gas-phase reaction Al(CH3)F2 → AlF2 + CH3; rev-vdW-DF2//PBE0-D3(BJ) (remark: not checked against measurements); reaction enthalpy at 298 K: 335.4 kJ/mol